Computed values

According to r2SCAN+rVV10, NaCd2InTe4 (space group #121) has a volume per atom of 36.0 Å^3/atom.
According to r2SCAN meta-GGA, CaGe(BO3)2 (space group R-3) has a volume per atom of 10.0 Å^3/atom.